Calculated properties

compound  case  functional  remark  energy of the initial state relative to the neutral passivated site alone and HCl in the gas [eV]  energy of the transition state relative to the neutral passivated site alone and HCl in the gas [eV]  energy of the final state relative to the neutral passivated site alone and HCl in the gas [eV]  reaction energy from separated reactants to separated products [eV]
SiO2 on (001)-oriented Si (structure model 3)  Si dangling bond (backed by three Si, a centre of the Pb family) near the interface, 0.9 Å into the Si from interface 1, total charge 0, reaction: Si-H + HCl → Si-Cl + H2  HISS  one path at one site in one model; not checked against measurements  0.68  1.77  -0.06  -0.40